{"formula": "KSb2Se4", "sg": "P-1", "xc": "r2SCAN+rVV10", "energy required to release solid Se [eV atom⁻¹]": 0.05, "weight loss as selenium in the first decomposition step [%]": 6.6}
{"formula": "antifluorite Li2Se", "sg": "Fm-3m", "xc": "r2SCAN meta-GGA", "energy required to release solid Se [eV atom⁻¹]": 4.29, "weight loss as selenium in the first decomposition step [%]": 85.1}
{"formula": "chalcopyrite AgAlSe2", "sg": "No. 122", "xc": "r2SCAN+rVV10", "energy required to release solid Se [eV atom⁻¹]": 0.74, "weight loss as selenium in the first decomposition step [%]": 13.5}
{"formula": "LiYSe2", "sg": "No. 166", "xc": "r2SCAN meta-GGA", "energy required to release solid Se [eV atom⁻¹]": 3.15, "weight loss as selenium in the first decomposition step [%]": 6.2}
{"formula": "TlLuSe2", "sg": "No. 166", "xc": "r2SCAN+rVV10", "energy required to release solid Se [eV atom⁻¹]": 1.85, "weight loss as selenium in the first decomposition step [%]": 7.3}
{"formula": "Cs2InGaSe4", "sg": "No. 12", "xc": "r2SCAN+rVV10", "remark": "the crystal is unstable", "energy required to release solid Se [eV atom⁻¹]": 1.08}
{"formula": "chalcopyrite AgGaSe2", "xc": "r2SCAN+D4", "energy required to release solid Se [eV atom⁻¹]": 0.73}